## C12H14N4O4 (P-1)
r²SCAN+rVV10 results
Bader partial charge averaged over C sites: 0.17 e
Bader partial charge averaged over H sites: 0.08 e
Bader partial charge averaged over O sites: -0.51 e
Bader partial charge averaged over N sites: -0.27 e

## Sc2C (R-3m)
r²SCAN results
Bader partial charge averaged over Sc sites: 1.42 e
Bader partial charge averaged over C sites: -2.35 e

## Ti4BBi2 (I4/m)
r²SCAN results
Bader partial charge averaged over Ti sites: 1.04 e
Bader partial charge averaged over B sites: -1.79 e
Bader partial charge averaged over Bi sites: -1.19 e

## CsVH2Br8 (P-1)
r²SCAN+rVV10 results
Bader partial charge averaged over Cs sites: 0.86 e
Bader partial charge averaged over V sites: 1.78 e
Bader partial charge averaged over H sites: 0.22 e
Bader partial charge averaged over Br sites: -0.38 e

## C4H4CuN2O4Re (P21/c)
r²SCAN+rVV10 results
Bader partial charge averaged over Cu sites: 0.84 e
Bader partial charge averaged over Re sites: 2.89 e
Bader partial charge averaged over C sites: 0.53 e
Bader partial charge averaged over O sites: -0.95 e
Bader partial charge averaged over N sites: -1.30 e
Bader partial charge averaged over H sites: 0.14 e

## Cs2(N3)I (P4/mbm)
r²SCAN+rVV10 results
Bader partial charge averaged over Cs sites: 0.84 e
Bader partial charge averaged over N sites: -0.29 e
Bader partial charge averaged over I sites: -0.79 e

## CaScZn4 (Pmmm)
r²SCAN results
Bader partial charge averaged over Ca sites: 1.32 e
Bader partial charge averaged over Sc sites: 1.53 e
Bader partial charge averaged over Zn sites: -0.71 e

## C14H5AsO5S2W (P-1)
r²SCAN+rVV10 results
Bader partial charge averaged over W sites: 1.53 e
Bader partial charge averaged over H sites: 0.10 e
Bader partial charge averaged over C sites: 0.19 e
Bader partial charge averaged over As sites: 0.69 e
Bader partial charge averaged over O sites: -1.19 e
Bader partial charge averaged over S sites: 0.28 e

## Ni3Rh2Ga8 (Cmmm)
r²SCAN results
Bader partial charge averaged over Ni sites: -0.45 e
Bader partial charge averaged over Rh sites: -0.98 e
Bader partial charge averaged over Ga sites: 0.42 e

## Ba2Au6GaSi2 (R-3m)
r²SCAN results
Bader partial charge averaged over Ba sites: 1.44 e
Bader partial charge averaged over Au sites: -0.87 e
Bader partial charge averaged over Ga sites: 0.69 e
Bader partial charge averaged over Si sites: 0.83 e

## Na2CaPbBr6 (R3)
r²SCAN+rVV10 results
Bader partial charge averaged over Na sites: 0.87 e
Bader partial charge averaged over Ca sites: 1.57 e
Bader partial charge averaged over Pb sites: 1.23 e
Bader partial charge averaged over Br sites: -0.76 e

## ZrFe2SiC (Cmcm)
r²SCAN results
Bader partial charge averaged over Zr sites: 1.89 e
Bader partial charge averaged over Fe sites: 0.09 e
Bader partial charge averaged over Si sites: -0.46 e
Bader partial charge averaged over C sites: -1.61 e